HSE06 ΔSCF on r²SCAN+rVV10 geometries predicts that a surface Zn atom (bonded to 3 F and O, and to Cl of the adsorbate; 1.3 Å below the adsorbate-free surface's top heavy atom) beside intact adsorbed MoO2Cl2 on fluorinated w-ZnO(10-10), 11.9 F nm⁻² (coverage = 0.75/nm2) (remark: its lab check passed, but had no case like this; the surface is metastable, as it has a lower form; partly dissociated, with a bond stretched by over 18%; at best metastable, as a reacted form is lower; a bond of the surface opens) has a ΔBE(Zn 2p3/2) vs. the substrate peak of 0.37 eV.

r²SCAN ΔSCF on r²SCAN+rVV10 geometries gives a surface Zn atom (bonded to 4 O; 2.6 Å below the adsorbate-free surface's top heavy atom) beside the adsorbed product of the step O-GaEt2* + H2O → O-GaEt(OH)* + C2H6 (earlier: GaEt3 binds at O-H and loses Et as C2H6) on amorphous InGaZnO4 bearing 6.9 OH groups per square nanometer (coverage = 0.86/nm2) (remark: its lab check passed, but had no case like this; one small patch, and a learned potential made the glass; the surface is metastable, as it has a lower form; the product may have lower forms) a ΔBE(Zn 2p3/2) vs. the substrate peak of 0.34 eV, a ΔBE_initial(Zn 2p3/2) vs. substrate peak of 0.15 eV and a final-state term of ΔE_B(Zn 2p3/2) relative to the substrate peak of 0.19 eV.

PBEsol ΔSCF on r²SCAN+rVV10 geometries predicts that a Zn atom (in C2H5Zn; bonded to C, and to 2 O and Ga of the surface) of reacted ZnEt2 (split into C2H5Zn (on Ga and O) and C2H5 (on Ga)) on clean β-Ga2O3(010) slab (coverage = 0.73/nm2) (remark: not checked against measurements; the surface is metastable, as it has a lower form; other products may be lower) has a Zn 2p3/2 BE shift referenced to Zn bonded to 2 C in the free diethylzinc molecule of 0.14 eV.

RPBE ΔSCF on r²SCAN+rVV10 geometries gives a Zn atom (in C2H5Zn; bonded to C, and to 3 Ru of the surface) of reacted ZnEt2 (split into C2H5Zn (on Ru) and C2H5 (on Ru)) on Ru(0001), with a quarter layer of O in hcp hollows (2×2) (coverage 0.57 per nm²) (remark: not checked against measurements; other products may be lower) a work-function-corrected Zn 2p3/2 core-level shift relative to Zn bonded to 2 C in gaseous ZnEt2 (adsorbate-free surface Φ added) of -2.11 eV.